{"formula": "interface of Ga0.3125In0.6875As with In0.625Al0.1875Ga0.1875As, coherently strained to (001)-oriented In0.625Al0.375As", "xc": "HSE06+SOC", "CBM of In0.625Al0.1875Ga0.1875As relative to Ga0.3125In0.6875As [eV]": 0.241, "VBM of Ga0.3125In0.6875As relative to In0.625Al0.1875Ga0.1875As [eV]": 0.134, "computed band gap of Ga0.3125In0.6875As [eV]": 0.464, "computed band gap of In0.625Al0.1875Ga0.1875As [eV]": 0.838}
{"formula": "interface of InAs with In0.0625Al0.375Ga0.5625As0.1875Sb0.8125, coherently strained to (001)-oriented InP", "xc": "HSE06+SOC", "CBM of In0.0625Al0.375Ga0.5625As0.1875Sb0.8125 relative to InAs [eV]": 1.15, "VBM of InAs relative to In0.0625Al0.375Ga0.5625As0.1875Sb0.8125 [eV]": -0.440, "computed band gap of InAs [eV]": 0.319, "computed band gap of In0.0625Al0.375Ga0.5625As0.1875Sb0.8125 [eV]": 1.03}
{"formula": "interface of In0.5Ga0.5As0.9375P0.0625 with In0.5Al0.5As0.875P0.125, coherently strained to (001)-oriented InP", "xc": "HSE06+SOC", "CBM of In0.5Al0.5As0.875P0.125 relative to In0.5Ga0.5As0.9375P0.0625 [eV]": 0.525, "VBM of In0.5Ga0.5As0.9375P0.0625 relative to In0.5Al0.5As0.875P0.125 [eV]": 0.283, "computed band gap of In0.5Ga0.5As0.9375P0.0625 [eV]": 0.698, "computed band gap of In0.5Al0.5As0.875P0.125 [eV]": 1.51}
{"formula": "GaSb/In0.5625Al0.4375P on In0.5625Ga0.4375As(110)", "xc": "HSE06+SOC", "CBM of In0.5625Al0.4375P relative to GaSb [eV]": -0.0727, "VBM of GaSb relative to In0.5625Al0.4375P [eV]": 1.43, "computed band gap of GaSb [eV]": 0.412, "computed band gap of In0.5625Al0.4375P [eV]": 1.77}